Simulation summary

When an In atom (bonded to 4 O at 2.02 to 2.11 Å; 2.4 Å from the defect's centre; 3.8 Å into the amorphous InGaZn4O7 from the interface) at an O vacancy (charge +2; 5.5 Å into the amorphous InGaZn4O7 from the interface) in a stack of amorphous HfO$_2$ film on amorphous InGaZn$_4$O$_7$ is calculated with HSE06 ΔSCF (remark: atoms' shifts narrowly missed their lab check; one small model of the interface; includes a wider rearrangement of the stack), the core-level In 3d binding-energy shift (relative to the mean line inside the amorphous InGaZn4O7 without the defect) is 0.68 eV.

When an In atom (with a share of the trapped electrons; neighbours O at 2.13, 2.14, 2.24 and 2.35 Å; nearest metal In at 2.79 Å; 2.84 Å from the defect) at interstitial H (charge -1; as a hydroxyl; nearest metals Ga at 2.6 Å, In at 2.7 Å, In at 2.9 Å, In at 2.9 Å and Ga at 2.9 Å) in amorphous In-Ga oxide (In:Ga = 1:1) is calculated with LAK ΔSCF on r²SCAN geometries (remark: not checked against measurements; a learned potential made the glass; metals trap two of the electrons, and in HSE06 such forms are almost never as stable as charge +1; without the cell's charged background, about 0.2 eV higher per unit of positive charge), the core-level In 3d binding-energy shift (relative to its element's mean in the defect-free film) is -0.26 eV.

We ran r²SCAN ΔSCF on an In atom (neighbours O at 2.07, 2.12, 2.23, 2.39 and 2.39 Å; H at 1.77 Å; nearest metal In at 3.12 Å; 1.77 Å from the defect) at an O vacancy holding two H (charge 0; as two H on metals; the missing O was bonded to 3 In and 1 Ga; nearest metals In at 2.1 Å, Ga at 2.2 Å, In at 2.4 Å, In at 2.4 Å and Ga at 3.7 Å) in a-InGaZnO (In:Ga:Zn = 3:2:1) (remark: not checked against measurements; a learned potential made the glass) and found that its core-level In 3d binding-energy shift (relative to its element's mean in the defect-free film) is -0.19 eV.

When an In atom (neighbours O at 2.09, 2.11, 2.13 and 2.14 Å; nearest metal Zn at 3.11 Å; 2.34 Å from the defect) at an O vacancy (charge +2; the missing O was bonded to 1 In, 1 Ga and 1 Zn; nearest metals In at 2.3 Å, Zn at 2.7 Å, Zn at 2.7 Å, Ga at 3.2 Å and Ga at 3.4 Å) in a-InGaZnO (In:Ga:Zn = 4:2:3) is calculated with HSE06 ΔSCF on r²SCAN geometries (remark: not checked against measurements; a learned potential made the glass; includes a lasting rearrangement of the glass; without the cell's charged background, about 0.2 eV higher per unit of positive charge), the core-level In 3d binding-energy shift (relative to its element's mean in the defect-free film) is 0.74 eV.

We ran HSE06 ΔSCF on r²SCAN geometries on an In atom (with a share of the trapped electrons; neighbours O at 2.14, 2.20, 2.20 and 2.25 Å; nearest metal In at 3.13 Å; 1.84 Å from the defect) at an O vacancy (charge 0; the missing O was bonded to 4 In; nearest metals In at 1.8 Å, In at 1.9 Å, In at 2.4 Å, In at 2.5 Å and Ga at 3.5 Å) in amorphous In-Ga oxide (In:Ga = 2:1) (remark: not checked against measurements; a learned potential made the glass) and found that its core-level In 3d binding-energy shift (relative to its element's mean in the defect-free film) is -0.50 eV.

We ran LAK ΔSCF on r²SCAN geometries on an In atom (neighbours O at 2.10, 2.11, 2.15 and 2.19 Å; H at 1.90 Å; nearest metal Zn at 3.22 Å; 1.9 Å from the defect) at an O vacancy holding two H (charge +2; as one H on metal and a hydroxyl; the missing O was bonded to 3 In and 1 Zn; nearest metals In at 2.2 Å, In at 2.4 Å, Zn at 2.5 Å, In at 3.1 Å and In at 3.2 Å) in a-InGaZnO (In:Ga:Zn = 1:3:6) (remark: not checked against measurements; a learned potential made the glass; without the cell's charged background, about 0.2 eV higher per unit of positive charge) and found that its core-level In 3d binding-energy shift (relative to its element's mean in the defect-free film) is 0.34 eV.

We ran HSE06 ΔSCF on r²SCAN geometries on an In atom (neighbours O at 2.07, 2.07, 2.22 and 2.33 Å; H at 1.89 Å; nearest metal Zn at 3.08 Å; 1.89 Å from the defect) at an O vacancy holding two H (charge 0; as two H on metals; the missing O was bonded to 2 In and 2 Zn; nearest metals Zn at 2.0 Å, In at 2.1 Å, Zn at 2.5 Å, In at 2.7 Å and In at 3.4 Å) in non-crystalline In-Zn oxide of metal composition In:Zn = 1:1 (remark: not checked against measurements; a learned potential made the glass; the structure isn't a minimum in HSE06) and found that its core-level In 3d binding-energy shift (relative to its element's mean in the defect-free film) is 0.06 eV.

We ran HSE06 ΔSCF on an In atom (bonded to 4 O at 2.03 to 2.11 Å and 1 F at 2.28 Å; bonded to the added F; 1.3 Å into the amorphous InGaZnO4 from the interface) at an O vacancy with added H and F (charge +2; 0.1 Å into the amorphous Al2O3 from the interface) in a stack of amorphous Al$_2$O$_3$ film on amorphous InGaZnO$_4$ (remark: atoms' shifts narrowly missed their lab check; one small model of the interface; includes a wider rearrangement of the stack) and found that its core-level In 3d binding-energy shift (relative to the mean line inside the amorphous InGaZnO4 without the defect) is 0.95 eV.

We ran r²SCAN ΔSCF on an In atom (neighbours O at 2.06, 2.18, 2.20, 2.20 and 2.55 Å; H at 1.87 Å; nearest metal In at 3.14 Å; 1.87 Å from the defect) at an O vacancy holding two H (charge 0; as two H on metals; the missing O was bonded to 4 In; nearest metals In at 2.1 Å, In at 2.2 Å, In at 2.3 Å, In at 2.4 Å and Ga at 3.2 Å) in a-InGaZnO (In:Ga:Zn = 4:1:1) (remark: not checked against measurements; a learned potential made the glass) and found that its core-level In 3d binding-energy shift (relative to its element's mean in the defect-free film) is 0.19 eV.

When an In atom (with a share of the trapped electrons; neighbours O at 2.17, 2.19, 2.23, 2.38 and 2.50 Å; nearest metal In at 2.86 Å; 1.93 Å from the defect) at an O vacancy holding one H (charge -1; as H on metal; the missing O was bonded to 2 In and 1 Zn; nearest metals In at 1.8 Å, In at 1.9 Å, Zn at 2.2 Å, Ga at 3.3 Å and Zn at 3.5 Å) in amorphous InGaZnO$_4$ quenched at 3 K/ps is calculated with HSE06 ΔSCF on r²SCAN geometries (remark: not checked against measurements; a learned potential made the glass; it may ionize in a larger cell; metals trap two of the electrons, and in HSE06 such forms are almost never as stable as charge +1; without the cell's charged background, about 0.2 eV higher per unit of positive charge), the core-level In 3d binding-energy shift (relative to its element's mean in the defect-free film) is -0.62 eV.

We ran r²SCAN ΔSCF on an In atom (neighbours O at 2.07, 2.09, 2.09 and 2.12 Å; nearest metal In at 3.21 Å; 2.21 Å from the defect) at an O vacancy (charge +2; the missing O was bonded to 3 In; nearest metals In at 2.2 Å, In at 2.4 Å, In at 2.7 Å, Zn at 2.9 Å and In at 3.4 Å) in amorphous In-Zn oxide (In:Zn = 5:1) (remark: not checked against measurements; a learned potential made the glass; without the cell's charged background, about 0.2 eV higher per unit of positive charge) and found that its core-level In 3d binding-energy shift (relative to its element's mean in the defect-free film) is 0.74 eV.

We ran r²SCAN ΔSCF on an In atom (with a share of the trapped electrons; neighbours O at 2.16, 2.19, 2.25 and 2.35 Å; nearest metal Zn at 2.81 Å; 1.76 Å from the defect) at an O vacancy (charge 0; the missing O was bonded to 2 In and 2 Zn; nearest metals Zn at 1.4 Å, In at 1.8 Å, Zn at 1.9 Å, In at 2.5 Å and In at 3.5 Å) in a-InGaZnO (In:Ga:Zn = 2:1:3) (remark: not checked against measurements; a learned potential made the glass) and found that its core-level In 3d binding-energy shift (relative to its element's mean in the defect-free film) is -0.01 eV.